Simulation summary

Crystal, Symmetry, Method, Polaron mass for electrons [m0]
ScAsO3, "R3m, no. 160", DFT-r2SCAN, 2.3